Formula & Space group & Theory & Result \\
\hline
orthorhombic NbRhIr4 & Cmmm & r²SCAN & bare conduction-electron plasma energy Ep 5.60 eV; lowest principal unscreened plasma frequency 4.35 eV; lowest volume plasmon energy Ep 13.39 eV; plasmonic figure of merit −ε′/ε″ at 633 nm 0.13; solar absorptance of an opaque sample 30 %; T_vis of a 10 nm film 10 % \\
orthorhombic Mg2AgZn & Pmmm & r²SCAN & bare conduction-electron plasma energy Ep 7.86 eV; lowest principal unscreened plasma frequency 7.71 eV; lowest volume plasmon energy Ep 10.24 eV; plasmonic figure of merit −ε′/ε″ at 633 nm 2.0; solar absorptance of an opaque sample 17 %; T_vis of a 10 nm film 20 % \\
rhombohedral Ta2W3Mo2 & R-3m & r²SCAN & bare conduction-electron plasma energy Ep 6.16 eV; lowest principal unscreened plasma frequency 5.76 eV; lowest volume plasmon energy Ep 15.36 eV; plasmonic figure of merit −ε′/ε″ at 633 nm 0.07; solar absorptance of an opaque sample 36 %; T_vis of a 10 nm film 18 % \\
tetragonal Pd3Ga & P4/mbm & r²SCAN & bare conduction-electron plasma energy Ep 4.54 eV; lowest principal unscreened plasma frequency 4.45 eV; plasmonic figure of merit −ε′/ε″ at 633 nm 0.22; solar absorptance of an opaque sample 39 %; T_vis of a 10 nm film 23 %; hyperbolic window width 0.00 eV \\
K3AuI & P21/m & r²SCAN+rVV10 & bare conduction-electron plasma energy Ep 1.79 eV; lowest principal unscreened plasma frequency 0.81 eV; lowest volume plasmon energy Ep 1.42 eV; width of the transparency window above the plasmon 0.00 eV; solar absorptance of an opaque sample 71 %; T_vis of a 10 nm film 68 % \\
orthorhombic YPdPtAu & Pmmm & r²SCAN & bare conduction-electron plasma energy Ep 3.17 eV; lowest principal unscreened plasma frequency 2.97 eV; lowest volume plasmon energy Ep 12.55 eV; solar absorptance of an opaque sample 43 %; T_vis of a 10 nm film 15 %; hyperbolic window width 0.00 eV \\
tetragonal Pt2NbAl & P4/mmm & r²SCAN & bare conduction-electron plasma energy Ep 5.72 eV; lowest principal unscreened plasma frequency 4.94 eV; lowest volume plasmon energy Ep 17.05 eV; plasmonic figure of merit −ε′/ε″ at 633 nm 0.13; solar absorptance of an opaque sample 40 %; T_vis of a 10 nm film 30 % \\
Mn2Ru & Cmcm & r²SCAN & bare conduction-electron plasma energy Ep 3.34 eV; lowest principal unscreened plasma frequency 2.62 eV; solar absorptance of an opaque sample 39 %; T_vis of a 10 nm film 15 %; hyperbolic window width 0.00 eV; mean imaginary dielectric constant ε₂ due to interband transitions at wavelengths of 800 to 2500 nm 45 \\
orthorhombic Mg2ZrPt & Cmcm & r²SCAN & bare conduction-electron plasma energy Ep 3.52 eV; lowest principal unscreened plasma frequency 3.27 eV; lowest volume plasmon energy Ep 13.41 eV; plasmonic figure of merit −ε′/ε″ at 633 nm 0.21; solar absorptance of an opaque sample 42 %; T_vis of a 10 nm film 32 % \\
ZrPd2Au2 & C2/m & r²SCAN & bare conduction-electron plasma energy Ep 4.04 eV; lowest principal unscreened plasma frequency 3.57 eV; lowest volume plasmon energy Ep 11.05 eV; solar absorptance of an opaque sample 47 %; T_vis of a 10 nm film 18 %; hyperbolic window width 0.00 eV \\
orthorhombic Y2P & Pnma & r²SCAN & bare conduction-electron plasma energy Ep 2.25 eV; lowest volume plasmon energy Ep 15.20 eV; solar absorptance of an opaque sample 55 %; T_vis of a 10 nm film 42 %; hyperbolic window width 0.00 eV; mean imaginary dielectric constant ε₂ due to interband transitions at wavelengths of 800 to 2500 nm 23 \\
monoclinic ScHfPd3 & C2/m & r²SCAN & bare conduction-electron plasma energy Ep 3.59 eV; lowest principal unscreened plasma frequency 3.14 eV; lowest volume plasmon energy Ep 10.48 eV; solar absorptance of an opaque sample 49 %; T_vis of a 10 nm film 37 %; hyperbolic window width 0.00 eV \\
Ba6Se3SCl2 & C2/m & r²SCAN+rVV10 & bare conduction-electron plasma energy Ep 3.30 eV; lowest volume plasmon energy Ep 1.63 eV; width of the transparency window above the plasmon 1.97 eV; solar absorptance of an opaque sample 61 %; T_vis of a 10 nm film 97 %; hyperbolic window width 0.00 eV \\
YPt2Si & Pnma & r²SCAN & bare conduction-electron plasma energy Ep 2.88 eV; lowest principal unscreened plasma frequency 2.33 eV; lowest volume plasmon energy Ep 18.06 eV; solar absorptance of an opaque sample 49 %; T_vis of a 10 nm film 23 %; hyperbolic window width 0.00 eV \\
PdCuAu & Cmcm & r²SCAN & bare conduction-electron plasma energy Ep 6.54 eV; lowest principal unscreened plasma frequency 6.16 eV; plasmonic figure of merit −ε′/ε″ at 633 nm 0.45; solar absorptance of an opaque sample 34 %; T_vis of a 10 nm film 27 %; hyperbolic window width 0.00 eV \\
tetragonal Pd8Ge & I4/mmm & r²SCAN & bare conduction-electron plasma energy Ep 5.23 eV; lowest principal unscreened plasma frequency 5.08 eV; plasmonic figure of merit −ε′/ε″ at 633 nm 0.63; solar absorptance of an opaque sample 28 %; T_vis of a 10 nm film 24 %; mean imaginary dielectric constant ε₂ due to interband transitions at wavelengths of 800 to 2500 nm 53 \\
CeNiGa & P-62m & r²SCAN & bare conduction-electron plasma energy Ep 2.05 eV; lowest principal unscreened plasma frequency 1.58 eV; lowest volume plasmon energy Ep 14.37 eV; solar absorptance of an opaque sample 43 %; T_vis of a 10 nm film 21 %; hyperbolic window width 0.00 eV \\
CaAlSn & Pnma & r²SCAN & bare conduction-electron plasma energy Ep 3.92 eV; lowest principal unscreened plasma frequency 3.09 eV; lowest volume plasmon energy Ep 13.03 eV; plasmonic figure of merit −ε′/ε″ at 633 nm 0.14; solar absorptance of an opaque sample 43 %; T_vis of a 10 nm film 24 % \\
Ti4Fe5Zn & P4/mmm & r²SCAN & bare conduction-electron plasma energy Ep 4.41 eV; lowest principal unscreened plasma frequency 4.24 eV; lowest volume plasmon energy Ep 15.31 eV; solar absorptance of an opaque sample 42 %; T_vis of a 10 nm film 25 %; hyperbolic window width 0.00 eV \\
orthorhombic SrIr2Ga5 & Immm & r²SCAN & bare conduction-electron plasma energy Ep 4.66 eV; lowest principal unscreened plasma frequency 4.26 eV; lowest volume plasmon energy Ep 14.17 eV; plasmonic figure of merit −ε′/ε″ at 633 nm 0.09; solar absorptance of an opaque sample 40 %; T_vis of a 10 nm film 26 % \\
cubic LaYInGa & F-43m & r²SCAN & bare conduction-electron plasma energy Ep 3.88 eV; lowest volume plasmon energy Ep 10.87 eV; interband absorption edge 0.30 eV; plasmonic figure of merit −ε′/ε″ at 633 nm 0.25; solar absorptance of an opaque sample 38 %; T_vis of a 10 nm film 19 % \\
orthorhombic YbMgPd & Pnma & r²SCAN & bare conduction-electron plasma energy Ep 3.52 eV; lowest principal unscreened plasma frequency 3.07 eV; lowest volume plasmon energy Ep 7.51 eV; plasmonic figure of merit −ε′/ε″ at 633 nm 0.74; solar absorptance of an opaque sample 32 %; T_vis of a 10 nm film 31 % \\
tetragonal ScNi2Cu & I4/mmm & r²SCAN & bare conduction-electron plasma energy Ep 4.46 eV; lowest principal unscreened plasma frequency 3.98 eV; lowest volume plasmon energy Ep 13.39 eV; plasmonic figure of merit −ε′/ε″ at 633 nm 0.19; solar absorptance of an opaque sample 39 %; T_vis of a 10 nm film 21 % \\
monoclinic Hf2NiIr & P21/m & r²SCAN & bare conduction-electron plasma energy Ep 3.78 eV; lowest principal unscreened plasma frequency 3.24 eV; lowest volume plasmon energy Ep 16.03 eV; plasmonic figure of merit −ε′/ε″ at 633 nm 0.10; solar absorptance of an opaque sample 41 %; T_vis of a 10 nm film 23 % \\